Computed values

The reaction HfCl4 → HfCl3* + Cl* (dissociative adsorption) on bare rutile TiO2(110) (1.15 nm² cell) was studied in transition-state theory on rev-vdW-DF2//r2SCAN+rVV10 (remark: r2SCAN+rVV10 missed its lab check on barriers; sensitive to the slab's thickness), where its log₁₀ of the first-order rate constant for reaction from the adsorbed state, in s⁻¹, at 100 °C equals 10.4, its log₁₀ of the first-order rate constant for reaction from the adsorbed state, in s⁻¹, at 200 °C equals 11.1, its log₁₀ of the first-order rate constant for reaction from the adsorbed state, in s⁻¹, at 300 °C equals 11.6 and its log₁₀ of the first-order rate constant for reaction from the adsorbed state, in s⁻¹, at 400 °C equals 11.9.
Within rev-vdW-DF2//r2SCAN+rVV10, the reaction N-H* + Mo(PhEt)2 → N-Mo(PhEt)(PhEt·H)* (Mo(PhEt)2 = bis(ethylbenzene)molybdenum) on amorphous Si3N4, surface groups: 4.3 NH2/nm² + 4.3 NH/nm² (lateral cell area: 1.16 nm²) (remark: r2SCAN+rVV10 missed its lab check on barriers; a lower path may exist; a structure isn't fully relaxed; its edge-sharing tetrahedra may be unusually reactive; one patch of a glass that a learned potential made; the slab has a lower form) is found to have a TS energy relative to separated reactants of 0.99 eV.
oxygen vacancy in amorphous In–Ga–Zn–O (In:Ga:Zn = 2:1:1) (sample #6, 171 atoms) was studied in r2SCAN + transition-state theory (remark: a learned potential made the glass; not checked against measurements), where its log10(D [cm²/s]) (q = +2, T = 100 °C) equals -16.7, its log10(D [cm²/s]) (q = +2, T = 200 °C) equals -13.7, its log10(D [cm²/s]) (q = +2, T = 300 °C) equals -11.8 and its log10(D [cm²/s]) (q = +2, T = 400 °C) equals -10.4.
Within scalar-relativistic r2SCAN, a single gas-phase pair of neutral Nb and Tc atoms (lowest-energy electronic state found) is found to have a HOMO level at 0.3 Å separation of -3.15 eV, a HOMO level at 0.35 Å separation of -3.15 eV, a HOMO level at 0.4 Å separation of -2.92 eV, a HOMO level at 0.45 Å separation of -3.14 eV, a HOMO level at 0.5 Å separation of -3.09 eV and a HOMO level at 0.6 Å separation of -2.83 eV.
the aqueous cleavage of the Ga-O bond of Ga(OH)2(H2O)-OSi(OH)3 (a cluster model of a silicate of Ga) by HF with H3O⁺ (3 further explicit waters, etchant at 1 mol/L, its parts already together, a path on which the metal first binds the new group) was studied in B3LYP-D4/C-PCM (remark: this method missed its lab check; the metal has fewer neighbors than in many solids, so may react far more easily than its film; the metal may hold too few waters; ωB97M-V's barriers on metals are below measured ones; forms with a further bridge, which can be much lower, were left out), where its free energy rise between the two structures that determine the ωB97M-V barrier (25 °C) equals 36.5 kJ mol⁻¹.
Within rev-vdW-DF2, SiOC(CF3)(CHC(CF3)(O)) adsorbed on the Rh (111) facet (remark: this method missed its lab check) is found to have a formation energy referenced to gas-phase H2O, CH4, SiH4, HF and H2 of 6.50 eV.
Within ωB97M-V//ωB97X-D3(BJ), the gas-phase dissociation GaMe2(AsH3) → GaMe(AsH3) + CH3 (remark: not checked against measurements) is found to have a bond dissociation energy (BDE) at 0 K of 1.44 eV.
Within r²SCAN, bismuth at the coincidence-lattice interface of copper (111) with the oxygen-terminated (0001) face of α-phase Al2O3 (optimal segregation site, A = 0.72 nm² per solute, coincidence lattice of 13:4 surface meshes, azimuthal rotation 13.9°, Al2O3 strained by -4.2% and -4.2%) (remark: an idealized interface, with no sites tried inside the Al2O3; the host has moments that may be an artifact) is found to have a distance between the bismuth solute and its closest oxygen neighbor of 2.02 Å, a distance between the bismuth solute and its closest copper neighbor of 2.58 Å, a Bader partial charge of the Bi impurity atom of 1.73 e and a V_Voronoi of the Bi solute of 13.1 Å³.